4H-SZn (P6$_3$mc, #186), Sb dopant on a S site (SbS) (site 2 of 2), 1 out of 16 by PBEsol => energy of substitution 3.1 eV
Ga$_3$NiRh$_2$ (P4/mmm, #123), Sn dopant on a Ga site (SnGa) (14-fold site), 1 out of 12 by MACE-MPA-0 (machine-learned potential) => energy of substitution 0.9 eV
HfInSc$_2$ (P4/mmm, #123), Lu dopant on a Sc site (LuSc), 1 out of 16 by HSE06 => energy of substitution 0.2 eV
ZrNi2Ge3 (I4/mmm), Si substituting for Ge (7-fold site), 1 in 12 by PBEsol => energy of substitution -0.3 eV
AsGa$_5$In$_2$P$_6$ (P1, #1), Pb dopant on an In site (PbIn) (next to 2 As and 2 P), 1 out of 4 by mBEEF (remark: doubtful: it includes the strain energy of another functional's geometry) => energy of substitution 1.7 eV
Al$_2$CuRu (Fm$\bar{3}$m, #225), Cd dopant on an Al site (CdAl), 1 out of 16 by SOGGA => energy of substitution 1.6 eV
Ca2Ru3CoB4 (P-4m2), Cu substituting for Ru (site 3 of 3), 1 in 12 by HSE06 (remark: doubtful: it includes the strain energy of another functional's geometry) => energy of substitution 1.0 eV
Se$_4$SnY$_5$ (I4/m, #87), I dopant on a Se site (ISe), 1 out of 12 by r2SCAN => energy of substitution 2.4 eV